Calculated properties

| Crystal | System | Theory | Remark | Core-level O 1s binding energy (from the vacuum level of the adsorbate-free surface, calibrated to one measured line) [eV] | Core-level O 1s binding-energy shift (relative to the substrate's own line) [eV] |
|---|---|---|---|---|---|
| (101) surface of α-cristobalite SiO2 with a single-silanol density of 4.9 nm⁻² | O atom (in ClH2HfO2; bonded to H and Hf; one of 2 alike) of the adsorbed product of the step O-HfCl2(OH)* + H2O → O-HfCl(OH)2* + HCl (earlier: HfCl4 binds at O-H and loses Cl as HCl, then H2O replaces the grafted group's Cl with OH, releasing HCl), at a coverage of 0.61/nm² | HSE06 ΔSCF on r²SCAN+rVV10 geometries | its lab check passed, but had no case like this; the product may have lower forms | 537.91 | -0.04 |
| fluorinated monoclinic HfO2(-111), with 18.3 F per nm² | O atom (bonded to C, and to Hf of the surface) of intact adsorbed acetic acid, coverage 0.76 per nm² | HSE06 ΔSCF on r²SCAN+rVV10 geometries | its lab check passed, but had no case like this; the surface is metastable, as it has a lower form; a bond of the surface opens | 539.40 | 1.45 |
| a-Al2O3 with OH coverage of 7.2 nm⁻² | surface O atom (bonded to 3 Al; accepting an H bond from O; 2.9 Å below the adsorbate-free surface's top heavy atom) beside intact adsorbed WF6, at a coverage of 0.90/nm² | HSE06 ΔSCF on r²SCAN+rVV10 geometries | its lab check passed, but had no case like this; one small patch, and a learned potential made the glass; the surface is metastable, as it has a lower form; a bond of the surface opens | 535.96 | -0.03 |